Simulation summary

Crystal & Space group & Functional & Remark & Energy relative to the composition-weighted average of RbHPo and CsHPo in their Amm2 forms [meV atom⁻¹] \\
\hline
CsRbH2Po2 & Amm2, orthorhombic & r2SCAN+SOC & doubtful: it includes the strain energy of another functional's geometry & 4.511 \\